Calculated properties

Calculations on a (110)-oriented surface of Al3FeMn2 [P4/mmm] (slab thickness = 4.0 Å) with GGA-PBEsol yield a mean density of states in a window of roughly ±0.2 eV centred on EF of 0.741 states/eV per atom, a spin polarization around the Fermi energy of -4.58 % and a largest on-site spin moment of 2.914 Bohr magnetons.